[rVV10] trigonal TiSnPtSe₆ in P3m1: mean atomic volume = 23.9 Å^3/atom
[LDA] Al3SbAs2 in I-4m2: mean atomic volume = 24.3 Å^3/atom
[r2SCAN] triclinic Sc₈CoIr in P-1: mean atomic volume = 21.3 Å^3/atom
[PET-MAD-S 1.6 (machine-learned potential)] orthorhombic ordered Hg₀.₄Zn₀.₆S₀.₄Te₀.₆ in Imm2, -2% uniaxial deformation along [100]: mean atomic volume = 27.0 Å^3/atom
[PBEsol] TaRuCo in P63/mmc, +3% uniaxial strain along [0001]: mean atomic volume = 13.7 Å^3/atom
[r2SCAN+SOC] orthorhombic ZrNi₅ in Cmmm, -0.8% uniaxial deformation along [010]: mean atomic volume = 12.0 Å^3/atom
[LDA] tetragonal V₂Co₃ in I4/mmm: mean atomic volume = 10.7 Å^3/atom
[PET-OMAD-S (machine-learned potential)] CdZn4Se5 in R3m: mean atomic volume = 23.5 Å^3/atom
[HSE06] tetragonal NbZr₅N₆ in P4/mmm: mean atomic volume = 11.6 Å^3/atom
[r2SCAN] rhombohedral ordered Zn₀.₂₅Hg₀.₇₅Se₀.₂₅Te₀.₇₅ in R3m: mean atomic volume = 32.1 Å^3/atom
[PET-MAD-S 1.6 (machine-learned potential)] orthorhombic Nb₂MoAl in Ama2: mean atomic volume = 16.7 Å^3/atom
[PBEsol] orthorhombic Co₂InB₂ in Cmmm: mean atomic volume = 10.1 Å^3/atom